At the HSE06 ΔSCF on r2SCAN+rVV10 geometries level, a C atom (in C10H25HfN2O; bonded to 2 H, N and C; one of 2 alike) of the adsorbed product of the step O-Hf(NEtMe)3* + tBuOH → O-Hf(NEtMe)2(OtBu)* + HNEtMe (earlier: Hf(NEtMe)4 binds at O-H and loses NEtMe as HNEtMe) on α-cristobalite SiO2(101) with 4.9 single silanols per nm² (coverage 0.61 per nm²) (remark: its lab check passed, but had no case like this; the product may have lower forms) shows a core-level C 1s binding energy (from the vacuum level of the adsorbate-free surface, calibrated to one measured line) of 290.61 eV.